Simulation summary

wolframite-type FeWO4, (001) slab, 9.8-Å-thick slab by r²SCAN+rVV10 => electron affinity 5.26 eV
sodium lithium oxide NaLiO2 [#194], (11-20) slab, 8.2-Å-thick slab by PBEsol => electron affinity 2.07 eV
Ga6PAs5 [#8], (010) slab, 17.9-Å-thick slab by PBEsol => electron affinity 4.14 eV
sodium uranium oxide Na4UO5 [#87], (001) slab, 6.9-Å-thick slab by PBEsol => electron affinity 2.19 eV
cesium bismuth fluoride CsBi2F7, (100)-oriented film, ≈7-Å-thick layer with the outermost F substituted by Br, indices in the ordered crystal's lattice basis by LDA => electron affinity 4.15 eV
magnesium cadmium sulfide Mg5CdS6, (010)-oriented film, slab thickness ca. 11 Å, Miller indices {110} referred to the underlying cubic lattice by HSE12s => electron affinity 3.16 eV
Sr2AsCl [#166], (11-20) slab, 4.5-Å-thick slab by LDA => electron affinity 1.85 eV
BaZn2Sb2 [P-3m1], (11-20) surface, 9.1 Å film by r2SCAN => electron affinity 2.70 eV
SrAlSiH, (11-20) film, about 8 Å thick, with Cl for the outermost H by rev-vdW-DF2 => electron affinity 3.89 eV
In4GaAs3Sb2 [#160], (11-20) slab, 4.4-Å-thick slab by r2SCAN => electron affinity 3.61 eV
2H-GaP, (11-20) slab, 5.7-Å-thick slab by r2SCAN => electron affinity 4.53 eV [measured: GaP (cubic, F-43m): electron affinity = 4 eV]
InAl4P4As [#160], (11-20) slab, 7.9-Å-thick slab by optB86b-vdW => electron affinity 4.32 eV
magnesium silver indium selenide MgAgInSe3 [#8], (010) slab, 6.4-Å-thick slab by optB88-vdW => electron affinity 4.28 eV
gallium aluminum phosphide GaAl2P3 [#157], (10-10) slab, 11.6-Å-thick slab by PBEsol => electron affinity 4.06 eV
Cs2CaCdI6, (10-10) film, about 7 Å thick, with Cl for the outermost I by HISS => electron affinity 1.95 eV
TiSn3S2Se6, Te substituting for S (Te_S) (next to 2 Sn and 1 Ti) in a sheet, 25% Te-doped by HSEsol (remark: doubtful) => electron affinity 5.61 eV
Li5NBr2 [#71], (010) slab, 12.0-Å-thick slab by optB88-vdW => electron affinity 2.14 eV
sodium oxide NaO [#71], (010) slab, 14.5-Å-thick slab by HSE06 => electron affinity 1.74 eV
Pb2SnSTe2 [#164], (11-20) slab, 4.4-Å-thick slab by r2SCAN => electron affinity 3.31 eV
Ga2SeS, Sb substituting for Se in a sheet, 1 in 8 by HSE06 (remark: doubtful) => electron affinity 5.31 eV
YAgOSe [#166], (11-20) slab, 3.9-Å-thick slab by HISS => electron affinity 3.44 eV
PtS2Cl2 [#12], atomically thin sheet, 3-layer slab by r²SCAN+rVV10 => electron affinity 6.19 eV
RbClF [#139], (100) slab, 7.9-Å-thick slab by HSE06 => electron affinity 2.18 eV
yttrium scandium gallium nitride Y2Sc3GaN6 [#12], (100) slab, 20.6-Å-thick slab by HSE06 => electron affinity 2.14 eV